Co at the Σ11 (332)[1-10] symmetric tilt grain boundary in fcc Cu, substituting for Cu, 0.83 solute atoms per nm² by PBEsol + Landauer transport (remark: the same calculation in r2SCAN missed its lab check on pure metals' clean boundaries; the solute hardly binds there; the solute's site lies off the boundary plane; what a magnetic solute adds depends strongly on the functional; may not be converged) → RA_↑ 0.388 fΩ m², AR_↓ 0.643 fΩ m²
substitutional Co on Ru sites at the Σ3 (111)[11̄0] STGB in CsCl-structured RuAl, boundary loaded with 1.62 solute atoms per nm² by PBEsol + Landauer transport (remark: the same calculation in r2SCAN missed its lab check on pure metals' clean boundaries; the functionals differ widely on the added resistance; what a magnetic solute adds depends strongly on the functional; the functionals differ on the solute's moment; may not be converged; its magnetic state is unsure) → RA_↑ 2.66 fΩ m², AR_↓ 2.66 fΩ m²